Calculated properties

Compound & Case & Method & Remark & Result \\
\hline
RuO$_3$(OH)* → RuO$_4$* + H* on Ru(10$\bar{1}$5) & - & harmonic transition-state theory on RPBE//rev-vdW-DF2 & - & log10 k$_{fwd}$ (s⁻¹) at 200 °C 3.3; log10 k$_{fwd}$ (s⁻¹) at 300 °C 5.0; log10 k$_{fwd}$ (s⁻¹) at 400 °C 6.2; lg(k$_{rev}$/s⁻¹) at 300 °C, site-normalised, unit coverages 3.2 \\
surface reaction CH$_2$CCH$_2$* + O* ⟶ CH$_2$CCH* + OH* on the Mo(321) slab & - & harmonic transition-state theory on optB88-vdW//rev-vdW-DF2 & the same calculation in rev-vdW-DF2 missed its lab check on barriers & log10 of the forward rate coefficient in s⁻¹ per surface site at 200 °C, for unit coverages of the reactants 1.4; log10 of the forward rate coefficient in s⁻¹ per surface site at 300 °C, for unit coverages of the reactants 3.5; log10 of the forward rate coefficient in s⁻¹ per surface site at 400 °C, for unit coverages of the reactants 4.9; lg(k$_{rev}$/s⁻¹) at 300 °C, site-normalised, unit coverages 3.0 \\
the reaction CH3CHCHCH2* → CH2CHCHCH2* + H* on Ir(111) & - & harmonic transition-state theory on optB88-vdW//rev-vdW-DF2 & the same calculation in rev-vdW-DF2 missed its lab check on barriers & log10 k$_{fwd}$ (s⁻¹) at 200 °C 6.6; log10 k$_{fwd}$ (s⁻¹) at 300 °C 7.6; log10 k$_{fwd}$ (s⁻¹) at 400 °C 8.3; lg(k$_{rev}$/s⁻¹) at 300 °C, site-normalised, unit coverages 6.0 \\
the reaction HCOOH* → HCO* + OH* on Rh(111) precovered with 3.0 CH2CHCH2 per nm² & 1.01 nm² cell & harmonic transition-state theory on optB88-vdW//rev-vdW-DF2 & the same calculation in rev-vdW-DF2 missed its lab check on clean surfaces' barriers & log10 k$_{fwd}$ (s⁻¹) at 200 °C 10.1; log10 k$_{fwd}$ (s⁻¹) at 300 °C 10.5; log10 k$_{fwd}$ (s⁻¹) at 400 °C 10.7; lg(k$_{rev}$/s⁻¹) at 300 °C, site-normalised, unit coverages 8.8 \\